At the EAM (force field) level, the D022 TiAl₃(100) surface (I4/mmm, #139) (slab thickness = 5.7 Å) shows a surface energy σ of 0.99 J m-2. According to DFT (PBE), the orthorhombic RuIr(001) surface (Pmmn, #59) (slab thickness = 19.0 Å) has a WF of 4.78 eV. In experiments on AlN (P63mc), the ionisation energy is 9.5 eV (air-exposed epitaxial film, unchanged after sputter and anneal, synchrotron ARUPS). According to HSE06 hybrid DFT, the (11-20) surface of wurtzite AlN (P63mc) (9.3 Å film) has a VBM depth below vacuum of 6.70 eV. At the LDA+U level, monoclinic MnCdV₂O₇ (C2, #5) shows a calculated Eg of 1.31 eV. At the DFT-LDA level, the (110) surface of WP2 (C2/m) (5.8 Å film) shows a WF of 4.99 eV. At the DFT (PBEsol) level, InGaAl2Se6 (P1) shows a bulk modulus B of 30 GPa. At the PET-OMat-S (machine-learned potential) level, the monoclinic MoCrSi₂(001) surface (P2₁, #4) (slab thickness = 14.1 Å) shows a surface energy σ of 2.13 J m-2. According to rVV10, a (112̄0)-oriented film of TiO (t ≈ 8 Å, outermost Ti atoms replaced with Sn) has a WF of 3.94 eV. At the HSE06@PBE level, triclinic Zn₂InAl₃O₈ (P1, #1) shows a calculated width of the largest electronic gap close to EF of 4.133 eV and a calculated HOMO-LUMO energy gap ΔEHL of 4.133 eV. At the DFT (PBEsol) level, the tetragonal TiNbO₄(100) surface (I4̄m2, #119) (slab thickness = 5.9 Å) shows a mean nearest-neighbour distance of 1.900 Å, a film thickness t from the outermost nuclear positions of 4.540 Å and a minimum distance between any two atoms of 1.796 Å. At the PET-MAD-S 1.6 (machine-learned potential) level, the trigonal MoSiC₂(112̄0) surface (P3m1, #156) (slab thickness = 9.4 Å) shows a surface energy σ of 1.95 J m-2. At the DFT (PBEsol) level, a silver-for-vanadium substitution in cubic MnV (Pm3̄m, #221) (sublattice concentration 1/16) shows an energy of substitution of 3.14 eV. At the r2SCAN meta-GGA level, neutral aluminum on the indium site in cubic Al₃InN₄ (P4̄3m, #215) (32-atom supercell, referenced to the pure elements) shows a defect formation enthalpy ΔHf of -3.41 eV. According to DFT (PBE), the (100) surface of LaCo2B2 (I4/mmm) (3.6 Å film) has a WF of 3.31 eV. Measurements on bulk TiGe2 (Fddd) find a band gap of 0 eV (metallic, no gap). According to r2SCAN meta-GGA, the TiSi2-type TiGe₂(001) surface (slab thickness = 6.5 Å) has a calculated Eg of 0.00 eV. At the PBE+D3(BJ) level, monoclinic In₃GaSe₄ (Pm, #6) shows a lattice constant a of 6.870 Å, a unit-cell edge length b of 3.960 Å, a c of 8.517 Å, a crystal density of 5.437 g/cc, a mean nearest-neighbour distance of 2.587 Å and a conventional unit-cell parameter β of 105.8 deg. At the DFT (PBEsol) level, the (110) surface of HfTiO4 (Pmc21) (7.1 Å film) shows a mean nearest-neighbour distance of 1.863 Å, a film thickness t from the outermost nuclear positions of 5.829 Å and a minimum distance between any two atoms of 1.779 Å. At the DFT (PBEsol) level, orthorhombic Hf₃Co₂Si₃ (Cmcm, #63) shows a density of electronic states g(E) within roughly 0.4 eV on either side of the Fermi level of 0.718 states/eV per atom. At the DFT (PBEsol) level, a 2D slab of trigonal HfSn₃Se₈ (P3̄m1, #164) (3-layer slab) shows a VBM depth below vacuum of 5.98 eV. According to DFT-LDA, the (110) surface of rock-salt CsCl (Fm-3m) (12.2 Å film) (remark: doubtful: it includes the strain energy of another functional's geometry) has a surface energy σ of 0.26 J m-2. According to MACE-MPA-0 (machine-learned potential), neutral lithium on the niobium site in rhombohedral Li₂NbBiO₆ (R3, #146) (40-atom supercell, referenced to the pure elements) has a defect formation enthalpy ΔHf of 10.09 eV. According to DFT (PBEsol), the (001) surface of HfMoSi (Pnma) (16.3 Å film) has a mean nearest-neighbour distance of 2.567 Å, a film thickness t from the outermost nuclear positions of 14.62 Å and a minimum distance between any two atoms of 2.473 Å. At the PW91 level, the tetragonal AlScGaN₃(110) surface (I4mm, #107) (slab thickness = 4.3 Å) shows a VBM depth below vacuum of 4.23 eV. According to SevenNet-l3i5 (machine-learned potential), the (001) surface of rock-salt TiN (Fm-3m) (6.3 Å film) has a surface energy σ of 1.64 J m-2.